Calculated properties

Crystal  Case  Theory  Remark  Result
α-cristobalite SiO2(101) surface with 4.9 single silanol groups per nm²  band of the Mo-O stretch of O bonded to Mo and Si (mixed with the Si-O stretch of O bonded to Mo and Si; bend of OH bonded to Si; one mode per cell) at the reacting site before the step O-MoCl4* + BEt3 → O-MoEtCl3* + BEt2Cl (earlier: MoCl5 binds at O-H and loses Cl as HCl), 1.6 nm² supercell  GGA-PBEsol  -  average interatomic distance in the bonds that stretch 1.792 Å
β-Si3N4(0001) functionalized with NH2 at 6.0/nm² and NH at 6.0/nm²  band of the Si-C stretch of CH3 bonded to Si (the lower in wavenumber of 2 such; one mode per cell) at the reacting site after the step N-H* + SiMe2(NMe2)2 → N-SiMe(NMe2)2* + CH4, 1.5 nm² supercell  GGA-PBEsol  the product may have lower forms  average interatomic distance in the bonds that stretch 1.873 Å
Ru(0001), with a quarter layer of O in hcp hollows (2×2)  band of the antisymmetric Ru-O stretch of O bonded to three Ru and Ti (one mode per cell) at the reacting site after the step TiCl4 → TiCl3* + Cl*, 1.0 nm² cell  rev-vdW-DF2  the product may have lower forms  average interatomic distance in the bonds that stretch 2.169 Å
bare W(110) surface  band of the Mo-C stretch of C bonded to Mo and O (mixed with the skeletal bend at C bonded to Mo and O; 2 modes per cell) at the reacting site after the step Mo(CO)6 → Mo(CO)5* + CO*, 1.1 nm² supercell  r2SCAN+rVV10  the product may have lower forms  average interatomic distance in the bonds that stretch 2.048 Å; longitudinal Cartesian force constant between the bonded atoms 6.1 eV/Å²; relative contribution of the named vibration to the band 31 %
pristine α-Al2O3(0001)  band of the Hf-Cl stretch of Cl bonded to Hf (mixed with the motion of the slab's own bonds; 2 modes per cell) at the reacting site after the step HfCl4 → HfCl3* + Cl*, 1.4 nm² supercell  r2SCAN+rVV10  other bonds also changed, which the equation doesn't show; the product may have lower forms  average interatomic distance in the bonds that stretch 2.319 Å; longitudinal Cartesian force constant between the bonded atoms 14.4 eV/Å²
(NH2 + H)/AlN(10-10) at full coverage (one NH2 atop each surface Al, one H atop each surface N)  band of the N-H stretch of hydrogen-bonded NH2 bonded to Al (one mode per cell) at the reacting site before the step N-H* + N-Hf(NH2)3* → (N)2Hf(NH2)2* + NH3 (earlier: HfCl4 binds at N-H and loses Cl as HCl, then NH3 replaces the grafted group's Cl with NH2, releasing HCl (three times)), 0.9 nm² supercell  GGA-PBEsol  another conformer than in r2SCAN+rVV10  average interatomic distance in the bonds that stretch 1.031 Å
OH/H-terminated Si(100)-(2×1) (one of each per dimer, all OH on the same side of the dimer row)  band of the symmetric Si-O stretch of O bonded to two Si (mixed with the symmetric Si-C stretch of CH3 bonded to Si; one mode per cell) at the reacting site after the step O-H* + SiMe3(NMe2) → O-SiMe3* + HNMe2, 1.2 nm² supercell  GGA-PBEsol  the product may have lower forms  average interatomic distance in the bonds that stretch 1.664 Å
bare Mo(110)  band of the symmetric Mo-Cl stretch of Cl bonded to three Mo (mixed with the symmetric W-Cl stretch of Cl bonded to Mo and W; one mode per cell) at the reacting site after the step WCl5 → WCl4* + Cl*, 1.1 nm² cell  r2SCAN+rVV10  the product may have lower forms  average interatomic distance in the bonds that stretch 2.493 Å; longitudinal Cartesian force constant between the bonded atoms 5.4 eV/Å²; relative contribution of the named vibration to the band 69 %
bare Rh(111) surface  band of the N-N stretch of NH2 bonded to N and Rh (mixed with the wag of NH2 bonded to N and Rh; one mode per cell) at the reacting site after the step N2H4 → NHNH2* + H* (N2H4 dissociates at a bond to H), 1.0 nm² supercell  r2SCAN+rVV10  the product may have lower forms  average interatomic distance in the bonds that stretch 1.442 Å; longitudinal Cartesian force constant between the bonded atoms 17.0 eV/Å²; relative contribution of the named vibration to the band 68 %
Si0.5Ge0.5(100) with OH bonded to each dimer's Si and H bonded to its Ge, alternating from side to side along the dimer row  band of the symmetric Mo-O stretch of O bonded to Mo (one mode per cell) at the reacting site after the step O-H* + MoO2Cl2 → O-MoO2Cl* + HCl, 1.2 nm² supercell  rev-vdW-DF2  one random arrangement of the alloy; the product may have lower forms  average interatomic distance in the bonds that stretch 1.711 Å
OH-covered monoclinic HfO2(-111) (2.3 terminal OH nm⁻², 2.3 bridging OH nm⁻²)  band of the antisymmetric C-H stretch of CH2 bonded to two C (one mode per cell) at the reacting site after the step O-H* + Ru(EtCp)(dmpd) → O-Ru(EtCp)* + Hdmpd (dmpd = 2,4-dimethylpentadienyl), 1.3 nm² supercell  GGA-PBEsol  the product may have lower forms  average interatomic distance in the bonds that stretch 1.106 Å
OH-terminated amorphous InGaZnO4 (6.9 OH nm⁻²)  band of the Ga-O stretch of OH bonded to Ga (one mode per cell) at the reacting site after the step O-SiH2(NHtBu)* + H2O → O-SiH2(OH)* + tBuNH2 (earlier: SiH2(NHtBu)2 binds at O-H and loses NHtBu as tBuNH2), 1.2 nm² supercell  GGA-PBEsol  one small patch, and a learned potential made the glass; the product may have lower forms  average interatomic distance in the bonds that stretch 1.827 Å